Sn2Pb2SSe2Te (Pmm2) by LDA (VWN) (remark: doubtful: it includes the strain energy of another functional's geometry) => energy of mixing from Pb4SSe2Te and Sn4SSe2Te in the Pmm2 structure 11.13 meV/atom